| Compound | Space group | System | Functional | Result |
|---|---|---|---|---|
| RbSbSe$_{2}$ | P$\bar{1}$ | - | G₀W₀@r²SCAN (with r²SCAN's spin-orbit coupling added) | theoretical min. direct gap (G0W0, incl. SOC) 2.68 eV; theoretical difference between the direct and fundamental band gaps (G0W0+SOC) 0.07 eV |
| C$_{8}$N$_{4}$S$_{8}$ | P$\bar{1}$ | - | r²SCAN+D4 | lattice energy (E$_{latt}$) 197.0 kJ/mol |
| Al$_{3}$Be$_{28}$C$_{14}$N$_{3}$ | Imm2 | compare: mixture | LDA against the same mixture | E(compound) − E(competing-phase mixture) in DFT-LDA 33 meV/atom |
| HfGeBr$_{6}$ | R3 | - | HSE06+D3 | atomic volume 30.2 Å^3/atom |
| YMn2Co2 | I4/mmm | - | DFT (PBE) | net magnetic moment μ 0.00 μB per atom |
| KFeO$_{4}$Te | P3 | - | r²SCAN+rVV10 | net magnetic moment μ 0.00 μB per atom |
| Sc-Pd-Zn compound ScPdZn | Cmcm | - | DFT (r2SCAN) | atomic volume 17.1 Å^3/atom |
| NaFeF$_{3}$ (sodium iron fluoride) | Cmcm | element: Na | DFT (r2SCAN) | energy above the convex hull with all sodium removed 97 meV/atom |